Relaxed structures from a DFT study of these cases:
- C on O's site with added H near the interface of amorphous Al2O3 on β-Ga2O3(-201)
- C on O's site near the interface of amorphous Al2O3 on β-Ga2O3(-201)

They can include metastable forms and reference structures, such as a clean host or a free molecule. Learned potentials proposed many of the starting structures, and made any amorphous part.

A periodic cell (Al48CGa60HO161, charge +4, net moment 1 μB), relaxed in r2SCAN:
271
Lattice="10.5862 0 0 0.3246 10.5813 0 0 0 25.3893" pbc="T T T"
Al 0.47 9.949 0.028
Ga 5.982 8.692 0.131
Ga 3.697 6.673 0.203
Ga 9.902 2.275 0.344
Ga 7.847 0.154 0.436
Ga 1.703 4.248 0.43
O 3.39 4.875 0.811
O 5.461 6.958 0.799
O 1.007 2.689 1.098
O 0.408 5.527 1.063
O 7.61 9.091 1.058
O 4.776 9.959 1.127
O 9.609 0.487 1.189
O 3.898 1.926 1.246
O 6.226 4.022 1.154
O 8.401 6.138 1.155
O 6.67 1.432 1.284
O 2.628 7.702 1.273
O 10.505 8.511 1.302
O 1.874 10.447 1.312
O 8.85 3.389 1.429
Ga 6.484 5.885 1.998
Ga 4.359 3.777 2.063
Ga 2.114 1.616 2.225
Ga 1.058 7.191 2.208
Ga 8.721 8.031 2.167
Ga 3.226 9.284 2.154
Ga 5.096 0.794 2.407
Ga 7.298 2.906 2.464
Ga 9.407 4.964 2.463
Ga 10.876 10.124 2.621
O 4.968 5.308 3.134
O 2.807 3.222 3.185
O 9.922 6.74 3.238
O 7.162 7.352 3.157
O 3.364 0.41 3.324
O 5.536 2.53 3.333
O 7.693 4.639 3.355
O 2.083 6.058 3.427
O 4.297 8.207 3.426
O 1.529 8.845 3.391
O 0.678 1.081 3.493
O 9.294 9.454 3.47
O 8.338 1.795 3.638
O 10.545 3.965 3.575
O 6.459 10.281 3.567
Ga 3.802 6.507 3.912
Ga 6.014 8.529 3.949
Ga 1.686 4.379 4.04
Ga 7.826 0.113 4.133
Ga 10.053 2.282 4.079
Ga 9.794 6.942 5.091
Ga 3.26 0.549 5.161
Ga 5.425 2.673 5.152
Ga 7.612 4.796 5.185
Ga 1.442 8.976 5.216
O 9.303 5.277 5.715
O 4.949 1.022 5.844
O 7.092 3.123 5.804
O 0.877 7.322 5.755
O 3.113 9.47 5.78
O 9.961 2.421 5.948
O 1.536 4.516 5.929
O 6.46 5.984 5.938
O 3.683 6.614 5.855
O 8.645 8.105 5.949
O 5.888 8.685 5.87
O 7.683 0.314 6.012
O 2.143 1.733 6.006
O 4.31 3.812 6.046
O 10.858 10.188 5.964
Ga 6.285 10.323 6.822
Ga 8.285 2.077 6.86
Ga 10.367 4.215 6.928
Ga 4.881 5.447 6.891
Ga 1.933 6.264 6.943
Ga 7.11 7.49 6.93
Ga 4.109 8.356 6.94
Ga 0.581 1.139 6.967
Ga 2.685 3.291 6.978
Ga 9.305 9.613 6.954
O 9.393 0.778 7.935
O 8.809 3.685 7.919
O 0.937 2.914 7.998
O 3.13 5.016 8.003
O 0.406 5.691 8.022
O 5.296 7.141 7.96
O 2.57 7.787 7.973
O 7.468 9.282 7.992
O 4.792 9.91 7.992
O 5.951 4.459 8.224
O 8.128 6.517 8.246
O 10.307 8.572 8.233
O 1.594 0.096 8.265
O 6.875 1.661 8.269
O 3.74 2.222 8.3
Ga 5.387 2.803 8.529
Ga 3.303 0.495 8.788
Ga 7.662 4.851 8.781
Ga 9.844 6.893 8.787
Ga 1.428 8.979 8.761
H 8.011 2.874 9.451
C 7.426 1.97 9.577
Ga 9.091 0.748 9.78
Ga 0.685 2.99 9.837
Ga 5.122 7.167 9.811
Ga 2.945 5.073 9.856
Ga 7.269 9.302 9.851
O 6.247 2.388 10.311
O 0.136 1.319 10.426
O 2.417 3.388 10.421
O 4.677 5.468 10.421
O 6.796 7.625 10.425
O 8.98 9.687 10.423
O 3.942 8.343 10.589
O 1.234 9.059 10.632
O 3.094 0.633 10.663
O 10.138 4.195 10.67
O 7.48 4.883 10.703
O 1.817 6.278 10.66
O 9.659 6.952 10.671
O 6.101 10.447 10.708
Ga 1.249 0.202 11.598
Ga 4.54 9.836 11.612
Ga 0.271 5.749 11.677
Ga 7.866 6.676 11.702
Ga 2.412 7.808 11.674
Ga 10.058 8.678 11.67
Ga 3.269 2.337 11.77
Ga 5.723 4.626 11.79
Ga 6.263 1.346 11.889
Ga 8.662 3.869 11.891
O 4.123 3.875 12.53
O 10.661 10.214 12.649
O 1.805 1.715 12.691
O 6.903 3.263 12.713
O 8.508 8.148 12.692
O 2.844 9.56 12.658
O 7.521 0.386 12.791
O 4.613 1.231 12.752
O 9.601 2.517 12.769
O 1.278 4.601 12.827
O 9.111 5.452 12.837
O 6.333 6.088 12.766
O 0.68 7.487 12.782
O 3.464 6.758 12.916
O 5.632 8.878 12.866
Ga 9.203 0.833 13.387
Ga 0.691 2.979 13.42
Ga 2.949 5.076 13.437
Ga 5.106 7.255 13.536
Ga 7.328 9.29 13.451
Al 2.754 9.724 14.436
Al 4.62 1.193 14.6
Al 6.872 3.363 14.579
Al 0.547 7.63 14.613
Al 9.12 5.515 14.679
O 6.278 1.725 14.946
O 4.412 10.131 14.931
O 8.538 3.868 15.045
O 0.186 5.96 15.126
O 2.153 8.219 15.15
O 1.253 0.22 15.165
O 9.046 0.95 15.195
O 0.667 2.883 15.227
O 5.645 4.516 15.205
O 2.864 4.996 15.234
O 7.233 9.484 15.268
O 3.475 2.3 15.368
O 7.979 6.686 15.352
O 5.291 7.355 15.361
O 9.961 8.739 15.407
Al 1.805 1.696 16.032
Al 6.404 6.063 15.963
Al 7.274 0.671 16.127
Al 4.038 3.879 16.128
Al 9.61 2.73 16.25
Al 5.533 9.044 16.199
Al 10.471 10.332 16.192
Al 1.356 5.14 16.453
Al 8.435 8.284 16.46
O 5.604 0.152 17.039
O 7.923 2.281 17.018
Al 2.339 8.305 16.955
O 0.07 1.349 17.143
O 10.468 4.169 17.195
O 1.526 6.765 17.332
O 3.929 9.056 17.265
O 8.683 10.195 17.257
O 2.644 4.171 17.426
O 6.923 5.236 17.415
O 6.724 8.087 17.364
O 0.999 9.413 17.491
O 2.568 1.021 17.556
O 5.08 3.495 17.674
O 9.313 7.19 17.721
Al 4.067 0.147 17.936
Al 6.96 3.397 18.114
Al 1.057 0.408 18.306
Al 8.208 5.929 18.391
Al 3.799 4.113 18.739
Al 0.366 7.386 18.65
Al 7.732 0.473 18.833
Al 10.208 4.094 18.936
O 8.458 4.232 18.993
Al 6.58 8.239 19.146
O 6.632 1.883 19.175
O 10.674 5.764 19.562
O 2.021 7.888 19.648
O 4.355 0.44 19.671
O 4.142 5.57 19.658
O 7.474 6.795 19.738
O 4.872 8.336 19.719
O 7.493 9.608 19.75
O 9.123 0.618 19.902
O 0.451 2.851 19.864
O 10.225 8.638 19.931
O 1.121 0.133 19.974
O 3.467 2.928 20
Al 3.557 7.171 20.134
Al 5.197 2.062 20.285
Al 1.93 3.066 20.831
Al 4.407 9.714 20.813
Al 10.54 1.267 20.949
O 5.802 3.718 20.941
Al 1.242 9.114 20.938
Al 8.949 9.639 20.976
Al 5.012 5.297 21.333
Al 0.313 5.812 21.317
Al 7.965 6.482 21.417
O 1.652 4.665 21.667
O 9.233 5.24 21.844
O 4.056 6.856 21.811
O 2.906 9.425 21.787
O 8.639 8.037 21.929
O 10.567 10.229 21.945
O 5.373 1.474 21.977
O 1.554 1.81 21.958
O 0.848 7.371 21.969
O 6.384 6.239 22.081
O 5.534 9.311 22.098
O 9.474 2.197 22.22
O 8.111 10.578 22.347
Al 6.121 0.077 22.775
Al 5.599 3.135 22.757
O 4.282 4.398 22.752
Al 5.466 7.635 22.84
Al 8.883 3.731 22.896
Al 2.649 4.764 23.167
Al 9.241 0.665 23.256
O 7.188 3.702 23.476
Al 3.109 9.411 23.584
Al 1.742 1.722 23.688
Al 0.97 7.381 23.727
Al 8.624 8.281 23.706
O 6.917 7.96 23.996
O 3.055 0.533 24.111
O 2.062 3.41 24.146
O 2.176 6.141 24.191
O 9.864 7.033 24.231
O 4.264 8.149 24.204
O 1.518 8.96 24.255
O 0.233 1.038 24.362
O 5.275 2.417 24.407
O 9.755 4.127 24.408
O 9.403 9.732 24.416
O 6.186 10.494 24.524
O 8.262 1.678 24.685
Al 4.485 0.983 25.15
Al 6.823 2.889 25.129
Al 9.59 5.646 25.287

A periodic cell (Al48CGa60HO161, charge +4, net moment 1 μB), relaxed in r2SCAN:
271
Lattice="10.5862 0 0 0.3246 10.5813 0 0 0 25.3893" pbc="T T T"
Al 0.477 9.933 0.034
Ga 3.655 6.64 0.198
Ga 9.905 2.257 0.339
Ga 5.967 8.579 0.255
Ga 1.696 4.226 0.444
Ga 7.888 0.142 0.464
O 3.386 4.84 0.809
O 5.444 6.87 0.779
O 7.614 9.074 1.037
O 4.805 9.945 1.033
O 1 2.661 1.085
O 6.199 3.985 1.147
O 0.396 5.501 1.07
O 9.631 0.469 1.186
O 3.89 1.894 1.24
O 8.385 6.123 1.16
O 6.689 1.419 1.273
O 2.617 7.686 1.272
O 10.499 8.488 1.308
O 1.883 10.422 1.303
O 8.804 3.38 1.376
Ga 6.482 5.847 2.034
Ga 4.348 3.766 2.095
Ga 2.092 1.592 2.236
Ga 1.053 7.169 2.235
Ga 8.714 8.009 2.2
Ga 3.206 9.257 2.181
Ga 5.104 0.802 2.43
Ga 7.291 2.884 2.492
Ga 9.411 4.936 2.463
Ga 10.867 10.095 2.639
O 4.965 5.29 3.139
O 7.13 7.352 3.141
O 2.788 3.195 3.161
O 3.364 0.359 3.284
O 5.53 2.516 3.341
O 7.687 4.628 3.34
O 9.912 6.703 3.258
O 2.095 6.019 3.417
O 4.316 8.174 3.387
O 1.525 8.814 3.393
O 9.275 9.442 3.445
O 0.667 1.058 3.484
O 6.474 10.243 3.501
O 8.351 1.76 3.601
O 10.543 3.922 3.561
Ga 3.804 6.487 3.945
Ga 6.006 8.525 4.014
Ga 7.812 0.093 4.145
Ga 10.044 2.25 4.122
Ga 1.685 4.348 4.06
Ga 3.257 0.504 5.147
Ga 9.793 6.864 5.132
Ga 5.418 2.649 5.199
Ga 7.595 4.767 5.178
Ga 1.441 8.922 5.233
O 4.947 0.962 5.746
O 9.292 5.192 5.749
O 0.887 7.259 5.745
O 3.119 9.42 5.745
O 7.113 3.09 5.773
O 4.265 3.837 5.947
O 1.538 4.475 5.932
O 3.702 6.601 5.856
O 8.641 8.064 5.909
O 5.889 8.706 5.895
O 10.848 10.146 5.925
O 7.709 0.263 5.99
O 2.132 1.706 5.957
O 9.929 2.375 5.971
O 6.463 5.95 5.964
Ga 0.576 1.102 6.927
Ga 10.385 4.114 6.94
Ga 4.878 5.39 6.92
Ga 7.086 7.519 6.926
Ga 4.14 8.349 6.94
Ga 9.298 9.563 6.931
Ga 8.172 1.985 6.955
Ga 2.732 3.239 6.976
Ga 1.941 6.224 6.958
Ga 6.298 10.487 6.991
O 9.401 0.716 7.911
O 0.967 2.884 7.986
O 8.831 3.485 8.025
O 3.156 5.016 7.992
O 0.391 5.634 8.018
O 5.311 7.115 7.979
O 2.581 7.76 7.963
O 7.494 9.244 7.98
O 4.765 9.888 8.001
O 6.643 1.466 8.087
O 1.587 0.054 8.205
O 3.773 2.199 8.236
O 5.937 4.339 8.215
O 8.151 6.479 8.161
O 10.325 8.527 8.204
Ga 7.683 4.777 8.506
Ga 3.276 0.508 8.757
Ga 5.442 2.668 8.809
Ga 9.84 6.86 8.782
Ga 1.441 8.948 8.758
Ga 9.335 0.762 9.731
Ga 0.754 3.061 9.831
Ga 3.016 5.138 9.848
Ga 5.166 7.262 9.83
Ga 7.34 9.398 9.833
H 6.529 5.115 10.305
O 0.358 1.339 10.382
O 2.458 3.482 10.417
O 6.853 7.717 10.42
O 9.058 9.754 10.395
O 7.497 5 10.452
O 4.745 5.545 10.466
O 5.848 0.013 10.623
O 3.131 0.638 10.63
C 8.143 2.1 10.566
O 10.162 4.246 10.638
O 3.995 8.423 10.61
O 1.266 9.085 10.625
O 5.296 2.826 10.7
O 1.856 6.325 10.652
O 9.666 6.994 10.659
Ga 1.354 0.252 11.624
Ga 0.27 5.783 11.636
Ga 4.617 9.956 11.609
Ga 6.327 1.539 11.739
Ga 3.44 2.387 11.652
Ga 7.876 6.741 11.72
Ga 2.45 7.865 11.661
Ga 10.101 8.727 11.661
Ga 8.627 3.79 11.777
Ga 5.48 4.531 11.995
O 1.933 1.786 12.646
O 10.705 10.274 12.626
O 4.688 1.202 12.735
O 6.296 6.096 12.678
O 8.53 8.221 12.688
O 2.881 9.602 12.668
O 7.513 0.493 12.786
O 9.647 2.549 12.778
O 6.872 3.39 12.775
O 3.954 3.911 12.77
O 9.023 5.44 12.752
O 0.681 7.524 12.774
O 5.671 8.926 12.83
O 1.2 4.685 12.858
O 3.457 6.819 12.932
Ga 9.22 0.866 13.365
Ga 0.769 2.986 13.371
Ga 7.344 9.391 13.418
Ga 2.829 5.195 13.515
Ga 5.128 7.301 13.489
Al 2.782 9.749 14.441
Al 4.63 1.244 14.544
Al 6.874 3.408 14.612
Al 9.112 5.531 14.609
Al 0.546 7.663 14.598
O 6.275 1.773 14.98
O 4.437 10.182 14.956
O 1.276 0.258 15.146
O 8.549 3.896 15.057
O 10.748 6 15.111
O 9.056 0.974 15.182
O 0.687 2.911 15.192
O 5.637 4.566 15.231
O 2.154 8.247 15.151
O 2.832 5.085 15.305
O 7.982 6.708 15.315
O 5.305 7.404 15.32
O 7.245 9.53 15.252
O 3.495 2.343 15.371
O 9.968 8.772 15.398
Al 1.83 1.74 15.998
Al 6.407 6.119 15.962
Al 7.301 0.698 16.092
Al 4.031 3.925 16.126
Al 9.63 2.764 16.219
Al 5.545 9.079 16.174
Al 10.498 10.366 16.164
Al 8.449 8.295 16.427
Al 1.339 5.194 16.479
O 7.936 2.294 17.025
Al 2.329 8.33 16.958
O 5.661 0.152 17.1
O 0.079 1.394 17.119
O 10.477 4.191 17.189
O 8.7 10.214 17.246
O 6.722 8.084 17.338
O 3.934 9.08 17.26
O 6.922 5.263 17.407
O 1.484 6.813 17.354
O 2.59 1.067 17.543
O 2.644 4.203 17.455
O 1.024 9.476 17.456
O 5.091 3.508 17.701
O 9.286 7.208 17.715
Al 4.077 0.17 17.911
Al 6.974 3.427 18.097
Al 1.073 0.456 18.258
Al 8.199 5.95 18.391
Al 3.806 4.147 18.743
Al 0.306 7.44 18.688
Al 7.678 0.466 18.761
Al 10.208 4.118 18.924
O 8.455 4.252 18.99
Al 6.576 8.249 19.12
O 6.647 1.903 19.194
O 10.67 5.77 19.563
O 2.036 7.923 19.644
O 4.337 0.469 19.661
O 4.153 5.591 19.678
O 4.874 8.352 19.715
O 7.512 9.612 19.731
O 7.444 6.8 19.75
O 1.037 0.195 19.936
O 9.103 0.735 19.867
O 0.446 2.89 19.878
O 10.225 8.626 19.922
O 3.479 2.964 20.016
Al 3.553 7.191 20.126
Al 5.181 2.105 20.254
Al 1.931 3.099 20.824
Al 4.361 9.731 20.779
O 5.819 3.77 20.949
Al 1.176 9.093 20.884
Al 8.986 9.54 20.941
Al 10.556 1.317 20.964
Al 0.302 5.822 21.312
Al 5.012 5.336 21.355
Al 7.948 6.487 21.425
O 1.657 4.678 21.679
O 2.859 9.45 21.749
O 9.213 5.239 21.847
O 4.05 6.88 21.814
O 5.377 1.528 21.944
O 1.558 1.829 21.946
O 10.557 10.25 21.915
O 0.846 7.349 21.998
O 8.593 8.028 21.979
O 6.378 6.274 22.149
O 5.484 9.356 22.084
O 9.465 2.206 22.212
O 7.805 0.005 22.27
Al 6.14 0.111 22.648
Al 5.634 3.164 22.717
O 4.303 4.404 22.797
Al 5.427 7.685 22.844
Al 8.882 3.741 22.897
Al 9.239 0.647 23.233
Al 2.647 4.758 23.179
O 7.184 3.67 23.51
Al 3.065 9.393 23.547
Al 1.729 1.718 23.676
Al 0.943 7.361 23.74
Al 8.6 8.289 23.735
O 6.849 8.132 24.02
O 3.024 0.512 24.092
O 2.073 3.394 24.149
O 2.165 6.126 24.213
O 4.228 8.153 24.199
O 0.23 1.025 24.345
O 9.829 7.029 24.253
O 1.493 8.944 24.25
O 5.891 0.153 24.409
O 5.295 2.319 24.419
O 9.761 4.128 24.397
O 9.393 9.735 24.408
O 8.284 1.655 24.678
Al 4.392 0.893 25.198
Al 6.887 2.847 25.189
Al 9.578 5.631 25.299

A periodic cell (Al48CGa60HO161, charge +1), relaxed in r2SCAN:
271
Lattice="10.5862 0 0 0.3246 10.5813 0 0 0 25.3893" pbc="T T T"
Al 0.478 9.952 0.021
Ga 5.989 8.692 0.117
Ga 3.699 6.67 0.194
Ga 9.903 2.276 0.335
Ga 7.854 0.151 0.422
Ga 1.714 4.252 0.424
O 3.404 4.868 0.817
O 5.467 6.952 0.785
O 1.013 2.69 1.083
O 0.417 5.53 1.068
O 7.616 9.091 1.054
O 4.79 9.958 1.115
O 9.616 0.484 1.185
O 3.915 1.92 1.244
O 6.238 4.018 1.162
O 8.403 6.123 1.165
O 6.678 1.429 1.288
O 2.632 7.7 1.269
O 10.504 8.511 1.314
O 1.878 10.447 1.309
O 8.855 3.381 1.441
Ga 6.486 5.884 1.992
Ga 4.367 3.772 2.075
Ga 3.234 9.284 2.146
Ga 2.112 1.616 2.218
Ga 1.065 7.19 2.219
Ga 8.725 8.04 2.177
Ga 5.11 0.797 2.413
Ga 7.304 2.897 2.481
Ga 9.407 4.954 2.482
Ga 10.869 10.129 2.627
O 4.978 5.313 3.12
O 7.166 7.346 3.144
O 2.806 3.218 3.161
O 9.922 6.738 3.247
O 3.366 0.397 3.304
O 5.552 2.525 3.361
O 7.704 4.615 3.39
O 2.102 6.046 3.419
O 4.313 8.195 3.402
O 1.53 8.844 3.383
O 0.671 1.091 3.483
O 9.282 9.472 3.476
O 10.562 3.953 3.571
O 6.482 10.271 3.558
O 8.346 1.789 3.652
Ga 3.817 6.5 3.929
Ga 6.024 8.523 3.944
Ga 10.053 2.283 4.123
Ga 1.703 4.37 4.051
Ga 7.826 0.126 4.192
Ga 3.265 0.526 5.148
Ga 9.789 6.927 5.11
Ga 5.441 2.658 5.207
Ga 7.624 4.751 5.232
Ga 1.443 8.961 5.215
O 9.32 5.252 5.715
O 0.891 7.299 5.727
O 3.128 9.436 5.742
O 4.963 0.974 5.782
O 5.903 8.658 5.849
O 7.107 3.082 5.89
O 4.278 3.855 5.931
O 1.555 4.506 5.921
O 6.467 5.959 5.943
O 3.704 6.615 5.85
O 8.638 8.106 5.94
O 10.847 10.183 5.913
O 2.158 1.737 5.954
O 9.952 2.423 5.978
O 7.657 0.342 6.075
Ga 6.266 10.282 6.804
Ga 0.608 1.132 6.927
Ga 10.402 4.2 6.943
Ga 4.888 5.409 6.918
Ga 1.948 6.248 6.934
Ga 4.111 8.335 6.947
Ga 2.756 3.267 6.982
Ga 7.108 7.47 6.954
Ga 9.308 9.604 6.969
Ga 8.284 2.111 7.067
O 9.449 0.746 7.898
O 1.002 2.899 7.964
O 8.87 3.698 7.977
O 3.147 5.021 7.98
O 0.426 5.695 8.002
O 5.317 7.146 7.963
O 2.578 7.771 7.963
O 7.477 9.295 7.998
O 4.787 9.895 7.957
O 1.646 0.06 8.174
O 3.892 2.175 8.182
O 5.92 4.415 8.208
O 8.15 6.484 8.206
O 10.348 8.545 8.185
Ga 3.33 0.516 8.783
O 7.092 1.992 8.805
Ga 7.631 4.819 8.76
Ga 9.852 6.88 8.794
Ga 1.457 8.975 8.774
Ga 5.404 2.832 8.945
Ga 9.372 0.754 9.755
Ga 0.785 3.031 9.813
Ga 2.938 5.168 9.85
Ga 5.158 7.231 9.84
Ga 7.321 9.355 9.886
C 7.873 1.958 10.087
O 0.407 1.307 10.346
O 2.478 3.465 10.37
O 4.64 5.57 10.432
O 6.842 7.665 10.42
O 9.071 9.707 10.357
O 3.126 0.634 10.634
H 7.464 1.08 10.586
O 10.182 4.201 10.578
O 7.442 4.901 10.634
O 9.661 6.975 10.645
O 3.956 8.4 10.594
O 1.256 9.084 10.621
O 6.111 10.542 10.648
O 1.771 6.32 10.66
O 5.186 2.806 10.764
Ga 8.555 3.479 11.351
Ga 1.343 0.248 11.638
Ga 4.575 9.919 11.621
Ga 3.418 2.438 11.709
Ga 0.177 5.725 11.68
Ga 7.871 6.602 11.724
Ga 2.403 7.838 11.668
Ga 10.061 8.699 11.673
Ga 5.615 4.548 11.77
Ga 6.228 1.552 11.873
O 1.886 1.81 12.632
O 8.478 8.185 12.645
O 10.659 10.284 12.595
O 9.582 2.534 12.674
O 6.846 3.259 12.723
O 4.04 3.969 12.71
O 6.285 6.058 12.716
O 2.846 9.595 12.669
O 7.464 0.435 12.784
O 4.605 1.172 12.793
O 1.225 4.654 12.832
O 9.105 5.479 12.767
O 0.667 7.551 12.788
O 5.626 8.889 12.843
O 3.416 6.828 12.951
Ga 9.162 0.875 13.338
Ga 0.669 2.992 13.334
Ga 7.314 9.337 13.418
Ga 2.867 5.153 13.484
Ga 5.108 7.253 13.493
Al 2.752 9.72 14.445
Al 6.857 3.384 14.536
Al 4.606 1.202 14.603
Al 9.11 5.516 14.573
Al 0.531 7.648 14.608
O 6.257 1.755 14.977
O 8.521 3.884 15.032
O 4.402 10.132 14.957
O 1.247 0.236 15.129
O 10.746 5.982 15.116
O 9.033 0.972 15.161
O 0.637 2.881 15.157
O 5.632 4.529 15.209
O 2.135 8.229 15.172
O 2.822 5.054 15.285
O 7.975 6.684 15.312
O 5.294 7.365 15.331
O 7.223 9.496 15.252
O 3.46 2.321 15.379
O 9.945 8.759 15.392
Al 6.403 6.064 15.926
Al 1.779 1.716 15.996
Al 7.265 0.684 16.116
Al 4.017 3.906 16.115
Al 9.598 2.753 16.192
Al 5.521 9.052 16.182
Al 10.458 10.358 16.166
Al 8.423 8.289 16.421
Al 1.328 5.186 16.467
O 5.589 0.154 17.035
O 7.933 2.289 17.019
Al 2.308 8.324 16.984
O 0.07 1.386 17.104
O 10.466 4.173 17.172
O 8.684 10.223 17.235
O 6.721 8.097 17.343
O 3.917 9.053 17.279
O 6.905 5.25 17.398
O 1.467 6.8 17.353
O 2.556 1.04 17.536
O 2.625 4.203 17.454
O 0.995 9.469 17.45
O 5.068 3.512 17.663
O 9.279 7.195 17.701
Al 4.049 0.156 17.92
Al 6.951 3.405 18.082
Al 1.033 0.438 18.285
Al 8.191 5.936 18.366
Al 3.8 4.125 18.734
Al 0.293 7.423 18.689
Al 7.779 0.525 18.833
Al 10.205 4.097 18.91
O 8.451 4.245 18.973
Al 6.613 8.266 19.121
O 6.616 1.906 19.155
O 10.682 5.743 19.55
O 2.095 7.909 19.622
O 4.353 0.448 19.665
O 4.175 5.568 19.666
O 7.469 6.8 19.726
O 4.914 8.341 19.723
O 7.532 9.627 19.72
O 9.138 0.684 19.889
O 0.456 2.867 19.85
O 10.287 8.584 19.926
O 1.156 0.17 19.953
O 3.485 2.94 20.005
Al 3.598 7.179 20.122
Al 5.208 2.065 20.274
Al 1.932 3.064 20.813
Al 1.226 9.102 20.845
Al 4.405 9.717 20.797
Al 10.524 1.271 20.902
Al 9.05 9.6 20.873
O 5.817 3.719 20.963
Al 5.033 5.3 21.337
Al 0.325 5.82 21.297
Al 7.986 6.493 21.398
O 1.663 4.658 21.66
O 9.242 5.238 21.843
O 4.083 6.86 21.81
O 2.907 9.428 21.77
O 8.644 8.029 21.928
O 10.597 10.238 21.925
O 5.398 1.475 21.975
O 1.569 1.82 21.951
O 0.904 7.322 21.999
O 6.408 6.239 22.084
O 5.532 9.321 22.095
O 9.496 2.208 22.239
O 8.144 10.545 22.329
Al 6.158 0.069 22.748
Al 5.613 3.137 22.755
O 4.297 4.408 22.765
Al 5.484 7.641 22.826
Al 8.898 3.736 22.894
Al 9.265 0.646 23.213
Al 2.654 4.764 23.155
O 7.2 3.705 23.488
Al 3.108 9.41 23.555
Al 1.748 1.722 23.672
Al 0.983 7.371 23.73
Al 8.632 8.296 23.673
O 6.924 7.968 23.996
O 3.063 0.531 24.106
O 2.072 3.409 24.142
O 2.194 6.127 24.215
O 9.871 7.045 24.246
O 4.271 8.155 24.195
O 1.531 8.953 24.264
O 0.247 1.033 24.361
O 5.283 2.422 24.41
O 9.759 4.134 24.42
O 9.417 9.734 24.414
O 6.208 10.503 24.509
O 8.268 1.681 24.691
Al 4.499 0.977 25.14
Al 6.834 2.885 25.133
Al 9.597 5.655 25.294
